DFT results

Calculations on the C15 ZrCr2(100) surface (space group #227) (spin-restricted) with DFT (PBEsol) yield a work function of 3.8 eV.
With DFT (PBEsol), we obtain for the Nb2IrAl3(10-10) surface (space group #194) a work function of 4.0 eV.
Calculations on the (11-22) surface of Sc2Tc3Ru (space group P63/mmc) with DFT (r2SCAN) yield a work function of 3.9 eV.
With r2SCAN+rVV10, we obtain for the Ca3Y3Bi2Te4(01-14) surface (space group #164) a work function of 3.1 eV.